Computed values

compound; symmetry; case; theory; remark; result
trigonal Be₃ZnCd₂Se₃Te₃; P31m, No. 157; -; GGA-PBEsol; -; average electron effective mass 0.14 m_e
La2Au4InGa3; P-4m2; neutral La interstitial, 30-atom cell, from the pure elements; r²SCAN+SOC; doubtful: it includes the strain energy of another functional's geometry; E_form 2.08 eV